DFT results

K4Ca4BiAs3 [I4mm] by AM05 (remark: doubtful: it includes the strain energy of another functional's geometry) => formation energy -0.85 eV per atom
CsNO$_3$ (caesium nitrate) [R32] by r²SCAN => formation energy -1.04 eV per atom; vs observed: CsNO3 (P31): formation enthalpy -506 kJ/mol (298 K)
Ta2Pd3Ag [P4mm] by HSE (remark: doubtful: it includes the strain energy of another functional's geometry) => formation energy -0.32 eV per atom
Lu$_2$NbPO$_8$ [P$\bar{4}$2m] by r²SCAN => formation energy -3.24 eV per atom
V3Mn6Zn2Cd [Cmmm] by AM05 (remark: doubtful: it includes the strain energy of another functional's geometry) => formation energy 0.14 eV per atom
yttrium hypocarbide electride by rSCAN (remark: doubtful: it includes the strain energy of another functional's geometry) => formation energy -0.47 eV per atom
V$_3$Cu$_2$ [I4/mmm] by HSE (remark: doubtful: it includes the strain energy of another functional's geometry) => formation energy 0.04 eV per atom
Hf2ZrSeS5 [Cm] by PET-MAD-S 1.6 (machine-learned potential) => formation energy -1.73 eV per atom
HfZr$_2$GeO$_8$ [Cmm2] by MACE-MPA-0 (machine-learned potential) => formation energy -3.06 eV per atom
La6CoO12 [R-3] by GGA-PBEsol => formation energy -2.83 eV per atom
Ge$_7$C [Cm] by r²SCAN => formation energy 0.34 eV per atom
V$_4$Ga$_2$CN [P$\bar{3}$m1] by LAK (remark: doubtful: it includes the strain energy of another functional's geometry) => formation energy -0.67 eV per atom
CsGaNH [P3m1] by r2SCAN+D4 => formation energy -0.17 eV per atom
TiMo$_3$C$_2$N$_2$ [P$\bar{3}$m1] by mBEEF (remark: doubtful: it includes the strain energy of another functional's geometry) => formation energy -0.39 eV per atom
ZrAgZn$_2$ [Fm$\bar{3}$m] by r2SCAN-L (remark: doubtful: it includes the strain energy of another functional's geometry) => formation energy -0.15 eV per atom
Ta$_{10}$CoCu [C2/m] by HSE => formation energy 0.03 eV per atom
Ge$_4$SSe$_2$Te [R3m] by SOGGA11 (remark: doubtful: it relaxed to a cell whose proportions differ from the given one's by over 8%) => formation energy -0.16 eV per atom
CdAl4P4Se [R3m] by optB86b-vdW => formation energy -0.61 eV per atom
ScHfSnN [P$\bar{6}$m2] by HSE (remark: doubtful: it includes the strain energy of another functional's geometry) => formation energy -1.24 eV per atom
Li3Lu2ScTe6 [P-31m] by AM05 => formation energy -1.23 eV per atom
RbLiTeO$_4$ [I$\bar{4}$] by GGA-PBEsol => formation energy -1.47 eV per atom
Pd$_3$S [Cmcm] by BEEF-vdW => formation energy -0.22 eV per atom
ScZrV$_2$P$_2$ [I4mm] by AM05 (remark: doubtful: it includes the strain energy of another functional's geometry) => formation energy -1.18 eV per atom
Zn$_2$Hg$_4$TeSe$_5$ [Cm] by r²SCAN => formation energy -0.41 eV per atom
Ca$_3$In$_3$S$_3$I$_2$Cl [Cm] by rVV10 => formation energy -1.54 eV per atom
ZrZnInAl [Pmmm] by PET-MAD-S 1.6 (machine-learned potential) => formation energy -0.41 eV per atom
TiV$_2$Si$_2$ [P4/mbm] by SOGGA11 => formation energy -0.55 eV per atom
CdGe$_2$ZnO$_4$ [Pm] by DFT-LDA (remark: doubtful: it relaxed to a cell whose proportions differ from the given one's by over 8%) => formation energy -1.35 eV per atom
TiRu5 [Cmmm] by GGA-PBEsol => formation energy -0.10 eV per atom
RuAuO$_3$ [Pmmm] by r²SCAN => formation energy -0.64 eV per atom
SrAgZn$_2$Sn [Imm2] by HSE => formation energy -0.27 eV per atom
Hf2ZrSnSe8 [C2/m] by r2SCAN+rVV10 => formation energy -1.23 eV per atom